At the rev-vdW-DF2 level, the HF/Ru(0001) adsorption system (remark: this method missed its lab check) shows an adsorption energy (negative values indicate binding) of -0.22 eV.
According to HSE06-D3//r2SCAN+rVV10, SiH2(NHtBu)2 adsorbed on Ge(100)-(2×1), with one Cl on each dimer atom (molecular adsorbate, areal density 0.39 nm⁻²) (remark: not checked against measurements) has an E_ads (negative for stable adsorption) of -0.54 eV.
According to HSE06-D3//r2SCAN+rVV10, CO2 adsorbed on amorphous Si3N4 with 4.3 NH2 and 4.3 NH per nm² (coverage 0.86 per nm², intact) (remark: not checked against measurements; one small patch, and a learned potential made the glass; the surface is metastable, as it has a lower form; at best metastable, as a reacted form is lower in r2SCAN+rVV10) has an E_ads (negative for stable adsorption) of -0.45 eV.
At the RPBE//rev-vdW-DF2 level, CO adsorbed on the (111) face of NiSi terminated by both nickel and silicon and already bearing 5.2 silicon adatoms per square nanometer (A = 1.16 nm²) (remark: the same calculation in rev-vdW-DF2 missed its lab check on clean surfaces) shows an adsorption energy (negative values indicate binding) of -0.51 eV and a change in adsorption energy relative to the clean surface (positive = weaker binding) of 0.18 eV.
According to r2SCAN+rVV10//rev-vdW-DF2, the IrF6/Ir(111) adsorption system (remark: the same calculation in rev-vdW-DF2 missed its lab check) has an adsorption energy (negative values indicate binding) of -2.91 eV and a formation energy E_f with respect to solid iridium and gaseous HF and H2 of 2.99 eV.
At the rev-vdW-DF2//r2SCAN+rVV10 level, TiCl4 precursor or reactant on a fluorinated monoclinic ZrO2(-111) surface with 18.0 fluorine atoms per nm² (molecular adsorbate, areal density 0.75 nm⁻²) (remark: not checked against measurements; partly dissociated, with a bond stretched by over 18%; the surface is metastable, as it has a lower form; a bond of the surface opens) shows an E_ads (negative for stable adsorption) of -0.66 eV.
According to HSE06-D3//r2SCAN+rVV10, SiH3(NMe2) adsorbed on a free monolayer of h-BN (molecular adsorbate, areal density 0.74 nm⁻²) (remark: not checked against measurements) has an E_ads (negative for stable adsorption) of -0.47 eV.
At the ωB97M-V//r2SCAN+rVV10 level, TiCp2Me2 adsorbed on hydroxylated α-Al2O3(0001), with 15.3 bridging OH per nm² (molecular adsorbate, areal density 0.73 nm⁻²) (remark: not checked against measurements) shows an E_ads (negative for stable adsorption) of -0.94 eV.
At the RPBE//rev-vdW-DF2 level, NH3* on Mo(110) with C5H5 preadsorbed at 2.3 nm⁻² (A = 1.75 nm²) (remark: the same calculation in rev-vdW-DF2 missed its lab check on clean surfaces) shows an adsorption energy (negative values indicate binding) of -0.14 eV.
At the r2SCAN+rVV10 level, H2 on a suspended single layer of WSe2 (molecular adsorbate, areal density 0.66 nm⁻²) (remark: not checked against measurements) shows an E_ads (negative for stable adsorption) of -0.03 eV.
According to RPBE-D3//r2SCAN+rVV10, H2O2 adsorbed on Si(111), with one CH3 on each top Si atom (coverage 0.87 per nm², intact) (remark: not checked against measurements; at best metastable, as a reacted form is lower in r2SCAN+rVV10) has an E_ads (negative for stable adsorption) of -0.16 eV.
At the RPBE//rev-vdW-DF2 level, CH3C(CH2)CH3 adsorbed on Al-terminated RuAl(100) precovered with 1.9 tmm per nm² (1.07 nm² cell, tmm: trimethylenemethane) (remark: the same calculation in rev-vdW-DF2 missed its lab check on clean surfaces) shows an adsorption energy (negative values indicate binding) of 0.40 eV and a change in adsorption energy relative to the clean surface (positive = weaker binding) of 0.42 eV.
According to vdW-DF2, CH4 adsorbed on the W(110)(2×1)-O surface with O in threefold hollows at 1/2 ML (molecular adsorbate, areal density 0.88 nm⁻²) (remark: not checked against measurements) has an E_ads (negative for stable adsorption) of -0.16 eV.
According to rev-vdW-DF2, the CH4/CoSi2(111) adsorption system, bare substrate with Si-Co-Si trilayer termination (molecular adsorbate, areal density 0.91 nm⁻²) (remark: not checked against measurements) has an E_ads (negative for stable adsorption) of -0.12 eV.
According to r2SCAN+rVV10, CH2F2 on hydroxylated anatase TiO2(001) with 4.7 terminal OH per nm² (molecular adsorbate, areal density 0.78 nm⁻²) (remark: not checked against measurements; the real surface's reconstruction is left out) has an E_ads (negative for stable adsorption) of -0.38 eV.
At the rev-vdW-DF2 level, Pt(CH2CHCH2)2(ads) on PtSi(011) (b < a < c setting) with outermost Si layer (remark: this method missed its lab check) shows an adsorption energy (negative values indicate binding) of -3.88 eV and a formation energy E_f with respect to solid platinum and gaseous CH4 and H2 of 3.71 eV.